Simulation summary

formula	symmetry	method	remark	CBM effective mass [m_e]
La$_3$O$_4$Br	P4/mmm	r2SCAN+D4	-	0.53
Li$_2$ZnBr$_4$	P$\bar{4}$2m	PBEsol+U+D3(BJ)-ATM	-	0.33
MgAu$_2$GeS$_2$Se$_2$	C2	r2SCAN+D3(BJ)	doubtful	0.35
SnSi$_4$C$_5$	Imm2	AK13	-	0.33
LiScRhP	F$\bar{4}$3m	HSE06 hybrid DFT	-	0.34
Sr$_2$Bi$_2$O$_7$	Imma	DFT-LDA	doubtful: the gap is so narrow that the bands may be inverted	0.23
Sc$_2$PbSnO$_6$	R$\bar{3}$	DFT (PBEsol)	-	0.88
Y$_2$TeSeH$_2$	P$\bar{6}$m2	DFT (PBEsol)	-	0.23
Ti$_2$Rh$_2$BiAs	P$\bar{4}$m2	MGGAC	doubtful	0.71
ScInS2	R-3m	DFT (PBEsol)	doubtful: the gap is so narrow that the bands may be inverted	0.94
HfSiGe$_2$O$_8$	P2/m	AM05	-	0.41
InGa$_2$SbAs$_2$	Imm2	TASK	-	0.04
CsMg2Cd2As3	Pmmm	r2SCAN meta-GGA	-	0.13
kesterite Ag$_2$ZnSiS$_4$	-	HSE06 hybrid DFT	-	0.23
CsRb$_2$InBr$_2$Cl$_2$	P2/m	vdW-DF-cx	-	0.72
NaHSeO4	I-4	r2SCAN meta-GGA	-	0.53
MgCd$_2$BiClI$_2$	Pm	HSE06 hybrid DFT	-	0.16
Rb$_3$KPo$_2$	P$\bar{4}$m2	r2SCAN meta-GGA	-	0.28
Pb2ZnSSe2	Imm2	HLE16	-	0.35
InGaB$_2$N$_4$	I$\bar{4}$2m	TASK	-	0.28
Rb$_2$MnCl$_5$Br	I4mm	DFT (PBEsol)	doubtful	0.81
Mg$_3$Al$_2$Se$_6$	R3	optB86b-vdW	-	0.23
NaBaTeF	P4/nmm	DFT (PBEsol)	-	0.34
In$_3$P$_2$As	Imm2	HSE06 hybrid DFT	-	0.06
Tl$_2$ZrBr$_6$	C2/m	MVS	-	1.69
KLiCdO$_2$	P3m1	optB86b-vdW	-	0.30
Ga$_2$AlNP$_2$	I$\bar{4}$m2	DFT (PBEsol)	-	0.15
AgAlGeSeS3	P1	HSE06 hybrid DFT	-	0.28
ZnGa4P4S	R3m	DFT-LDA	-	0.14
Mg$_2$AsN$_3$	Cmc2$_1$	rMGGAC	-	0.29
Rb$_2$ZrCl$_2$Br$_4$	C2/m	mTASK	doubtful	3.58
SnGe$_3$Se$_2$STe	Pm	DFT-LDA	-	0.63